Simulation summary

| compound | case | functional | remark | result |
|---|---|---|---|---|
| gaseous MnCp(CO)(OH2) | name: aqua(carbonyl)(cyclopentadienyl)manganese | G0W0@ωB97X-D3(BJ)//ωB97X-D3(BJ) | not checked against measurements; a ground state's spin is unsure | binding energy of occupied level 1, counted from the highest, with levels of like energy grouped 5.9 eV; binding energy of occupied level 2, counted from the highest, with levels of like energy grouped 7.2 eV; binding energy of occupied level 3, counted from the highest, with levels of like energy grouped 7.6 eV; binding energy of occupied level 4, counted from the highest, with levels of like energy grouped 8.5 eV; binding energy of occupied level 5, counted from the highest, with levels of like energy grouped 9.5 eV; binding energy of occupied level 6, counted from the highest, with levels of like energy grouped 9.8 eV |
| gaseous SiCl3(NEtMe) | name: trichloro(ethylmethylamino)silane | G0W0@ωB97X-D3(BJ)//ωB97X-D3(BJ) | - | binding energy of occupied level 1, counted from the highest, with levels of like energy grouped 9.4 eV; binding energy of occupied level 2, counted from the highest, with levels of like energy grouped 11.6 eV; binding energy of occupied level 3, counted from the highest, with levels of like energy grouped 12.0 eV; binding energy of occupied level 4, counted from the highest, with levels of like energy grouped 12.3 eV; binding energy of occupied level 5, counted from the highest, with levels of like energy grouped 12.7 eV; binding energy of occupied level 6, counted from the highest, with levels of like energy grouped 12.8 eV |
| gaseous YCl3(PMe3) | name: trichloro(trimethylphosphine)yttrium | G0W0@ωB97X-D3(BJ)//ωB97X-D3(BJ) | not checked against measurements | binding energy of occupied level 1, counted from the highest, with levels of like energy grouped 10.4 eV; binding energy of occupied level 2, counted from the highest, with levels of like energy grouped 10.9 eV; binding energy of occupied level 3, counted from the highest, with levels of like energy grouped 11.2 eV; binding energy of occupied level 4, counted from the highest, with levels of like energy grouped 11.7 eV; binding energy of occupied level 5, counted from the highest, with levels of like energy grouped 12.2 eV; binding energy of occupied level 6, counted from the highest, with levels of like energy grouped 13.0 eV |
| gaseous Si(CH2tBu)(OMe)3 | name: trimethoxy(neopentyl)silane | G0W0@ωB97X-D3(BJ)//ωB97X-D3(BJ) | - | binding energy of occupied level 1, counted from the highest, with levels of like energy grouped 10.2 eV; binding energy of occupied level 2, counted from the highest, with levels of like energy grouped 10.8 eV; binding energy of occupied level 3, counted from the highest, with levels of like energy grouped 11.4 eV; binding energy of occupied level 4, counted from the highest, with levels of like energy grouped 11.5 eV; binding energy of occupied level 5, counted from the highest, with levels of like energy grouped 11.7 eV; binding energy of occupied level 6, counted from the highest, with levels of like energy grouped 12.1 eV |
| gaseous SnH2(OMe2) | name: (dimethyl ether)dihydridotin | G0W0@ωB97X-D3(BJ)//ωB97X-D3(BJ) | - | binding energy of occupied level 1, counted from the highest, with levels of like energy grouped 7.9 eV |
| gaseous VS2 | name: vanadium disulfide | G0W0@ωB97X-D3(BJ)//ωB97X-D3(BJ) | not checked against measurements | binding energy of occupied level 1, counted from the highest, with levels of like energy grouped 9.0 eV; binding energy of occupied level 2, counted from the highest, with levels of like energy grouped 9.2 eV; binding energy of occupied level 3, counted from the highest, with levels of like energy grouped 9.2 eV; binding energy of occupied level 4, counted from the highest, with levels of like energy grouped 9.8 eV; binding energy of occupied level 5, counted from the highest, with levels of like energy grouped 10.0 eV; binding energy of occupied level 6, counted from the highest, with levels of like energy grouped 10.2 eV |
| gaseous NbF5(PMe3) | name: pentafluoro(trimethylphosphine)niobium | G0W0@ωB97X-D3(BJ)//ωB97X-D3(BJ) | not checked against measurements | binding energy of occupied level 1, counted from the highest, with levels of like energy grouped 10.4 eV; binding energy of occupied level 2, counted from the highest, with levels of like energy grouped 12.9 eV; binding energy of occupied level 3, counted from the highest, with levels of like energy grouped 13.7 eV; binding energy of occupied level 4, counted from the highest, with levels of like energy grouped 14.3 eV; binding energy of occupied level 5, counted from the highest, with levels of like energy grouped 14.3 eV; binding energy of occupied level 6, counted from the highest, with levels of like energy grouped 14.6 eV |
| gaseous RhCl2 | name: rhodium dichloride | G0W0@ωB97X-D3(BJ)//ωB97X-D3(BJ) | not checked against measurements | binding energy of occupied level 1, counted from the highest, with levels of like energy grouped 10.4 eV; binding energy of occupied level 2, counted from the highest, with levels of like energy grouped 10.9 eV; binding energy of occupied level 3, counted from the highest, with levels of like energy grouped 10.9 eV; binding energy of occupied level 4, counted from the highest, with levels of like energy grouped 11.6 eV; binding energy of occupied level 5, counted from the highest, with levels of like energy grouped 12.1 eV; binding energy of occupied level 6, counted from the highest, with levels of like energy grouped 12.3 eV |
| gaseous AlF3 | name: aluminium trifluoride | G0W0@ωB97X-D3(BJ)//ωB97X-D3(BJ) | - | binding energy of occupied level 1, counted from the highest, with levels of like energy grouped 15.4 eV |
| gaseous ScBr2(NH2) | name: amidodibromoscandium | G0W0@ωB97X-D3(BJ)//ωB97X-D3(BJ) | not checked against measurements | binding energy of occupied level 1, counted from the highest, with levels of like energy grouped 10.5 eV; binding energy of occupied level 2, counted from the highest, with levels of like energy grouped 10.6 eV; binding energy of occupied level 3, counted from the highest, with levels of like energy grouped 10.9 eV; binding energy of occupied level 4, counted from the highest, with levels of like energy grouped 11.4 eV; binding energy of occupied level 5, counted from the highest, with levels of like energy grouped 11.9 eV; binding energy of occupied level 6, counted from the highest, with levels of like energy grouped 13.5 eV |
| gaseous GaCl3(PMe3) | name: trichloro(trimethylphosphine)gallium | G0W0@ωB97X-D3(BJ)//ωB97X-D3(BJ) | - | binding energy of occupied level 1, counted from the highest, with levels of like energy grouped 10.2 eV |
| gaseous Ni(Me-amd)2 | name: bis(N,N'-dimethylacetamidinato)nickel | G0W0@ωB97X-D3(BJ)//ωB97X-D3(BJ) | not checked against measurements | binding energy of occupied level 1, counted from the highest, with levels of like energy grouped 6.9 eV; binding energy of occupied level 2, counted from the highest, with levels of like energy grouped 7.3 eV; binding energy of occupied level 3, counted from the highest, with levels of like energy grouped 7.5 eV; binding energy of occupied level 4, counted from the highest, with levels of like energy grouped 7.5 eV; binding energy of occupied level 5, counted from the highest, with levels of like energy grouped 8.7 eV; binding energy of occupied level 6, counted from the highest, with levels of like energy grouped 8.8 eV |
| gaseous ZnH(NEt2) | name: (diethylamido)hydridozinc | G0W0@ωB97X-D3(BJ)//ωB97X-D3(BJ) | - | binding energy of occupied level 1, counted from the highest, with levels of like energy grouped 7.8 eV |
| gaseous MgMe(OH) | name: hydroxo(methyl)magnesium | G0W0@ωB97X-D3(BJ)//ωB97X-D3(BJ) | - | binding energy of occupied level 1, counted from the highest, with levels of like energy grouped 9.8 eV |
| gaseous HCOOH | name: formic acid | G0W0@ωB97X-D3(BJ)//ωB97X-D3(BJ) | - | binding energy of occupied level 1, counted from the highest, with levels of like energy grouped 11.6 eV; binding energy of occupied level 2, counted from the highest, with levels of like energy grouped 12.7 eV; binding energy of occupied level 3, counted from the highest, with levels of like energy grouped 15.1 eV; binding energy of occupied level 4, counted from the highest, with levels of like energy grouped 16.1 eV; binding energy of occupied level 5, counted from the highest, with levels of like energy grouped 17.4 eV; binding energy of occupied level 6, counted from the highest, with levels of like energy grouped 18.3 eV |
| gaseous MgF(OH) | name: fluoro(hydroxo)magnesium | G0W0@ωB97X-D3(BJ)//ωB97X-D3(BJ) | - | binding energy of occupied level 1, counted from the highest, with levels of like energy grouped 11.4 eV |
| gaseous As4 | name: tetraarsenic | G0W0@ωB97X-D3(BJ)//ωB97X-D3(BJ) | - | binding energy of occupied level 1, counted from the highest, with levels of like energy grouped 8.8 eV; binding energy of occupied level 2, counted from the highest, with levels of like energy grouped 9.8 eV; binding energy of occupied level 3, counted from the highest, with levels of like energy grouped 11.1 eV; binding energy of occupied level 4, counted from the highest, with levels of like energy grouped 16.8 eV |
| gaseous GaMe3(PMe3) | name: trimethyl(trimethylphosphine)gallium | G0W0@ωB97X-D3(BJ)//ωB97X-D3(BJ) | - | binding energy of occupied level 1, counted from the highest, with levels of like energy grouped 8.8 eV |
| gaseous PhOMe | name: anisole | G0W0@ωB97X-D3(BJ)//ωB97X-D3(BJ) | - | binding energy of occupied level 1, counted from the highest, with levels of like energy grouped 8.4 eV; binding energy of occupied level 2, counted from the highest, with levels of like energy grouped 9.3 eV; binding energy of occupied level 3, counted from the highest, with levels of like energy grouped 11.7 eV; binding energy of occupied level 4, counted from the highest, with levels of like energy grouped 12.7 eV; binding energy of occupied level 5, counted from the highest, with levels of like energy grouped 13.0 eV; binding energy of occupied level 6, counted from the highest, with levels of like energy grouped 13.1 eV |
| gaseous GeF4(NH3) | name: amminetetrafluorogermanium | G0W0@ωB97X-D3(BJ)//ωB97X-D3(BJ) | - | binding energy of occupied level 1, counted from the highest, with levels of like energy grouped 13.7 eV; binding energy of occupied level 2, counted from the highest, with levels of like energy grouped 14.2 eV; binding energy of occupied level 3, counted from the highest, with levels of like energy grouped 14.9 eV; binding energy of occupied level 4, counted from the highest, with levels of like energy grouped 15.4 eV; binding energy of occupied level 5, counted from the highest, with levels of like energy grouped 17.1 eV; binding energy of occupied level 6, counted from the highest, with levels of like energy grouped 17.2 eV |
| gaseous WHF3 | name: trifluorohydridotungsten | G0W0@ωB97X-D3(BJ)//ωB97X-D3(BJ) | not checked against measurements | binding energy of occupied level 1, counted from the highest, with levels of like energy grouped 9.0 eV; binding energy of occupied level 2, counted from the highest, with levels of like energy grouped 12.7 eV; binding energy of occupied level 3, counted from the highest, with levels of like energy grouped 13.2 eV; binding energy of occupied level 4, counted from the highest, with levels of like energy grouped 15.5 eV; binding energy of occupied level 5, counted from the highest, with levels of like energy grouped 15.8 eV; binding energy of occupied level 6, counted from the highest, with levels of like energy grouped 16.4 eV |
| gaseous CF3SH | name: trifluoromethanethiol | G0W0@ωB97X-D3(BJ)//ωB97X-D3(BJ) | - | binding energy of occupied level 1, counted from the highest, with levels of like energy grouped 11.0 eV; binding energy of occupied level 2, counted from the highest, with levels of like energy grouped 13.6 eV; binding energy of occupied level 3, counted from the highest, with levels of like energy grouped 15.1 eV; binding energy of occupied level 4, counted from the highest, with levels of like energy grouped 15.6 eV; binding energy of occupied level 5, counted from the highest, with levels of like energy grouped 16.2 eV; binding energy of occupied level 6, counted from the highest, with levels of like energy grouped 16.4 eV |
| gaseous BMe(NH3) | name: ammine(methyl)boron | G0W0@ωB97X-D3(BJ)//ωB97X-D3(BJ) | - | binding energy of occupied level 1, counted from the highest, with levels of like energy grouped 6.3 eV; binding energy of occupied level 2, counted from the highest, with levels of like energy grouped 12.1 eV; binding energy of occupied level 3, counted from the highest, with levels of like energy grouped 13.9 eV; binding energy of occupied level 4, counted from the highest, with levels of like energy grouped 16.7 eV; binding energy of occupied level 5, counted from the highest, with levels of like energy grouped 18.8 eV |
| gaseous CHF2CN | name: difluoroacetonitrile | G0W0@ωB97X-D3(BJ)//ωB97X-D3(BJ) | - | binding energy of occupied level 1, counted from the highest, with levels of like energy grouped 13.9 eV; binding energy of occupied level 2, counted from the highest, with levels of like energy grouped 14.2 eV; binding energy of occupied level 3, counted from the highest, with levels of like energy grouped 15.2 eV; binding energy of occupied level 4, counted from the highest, with levels of like energy grouped 16.2 eV; binding energy of occupied level 5, counted from the highest, with levels of like energy grouped 16.9 eV |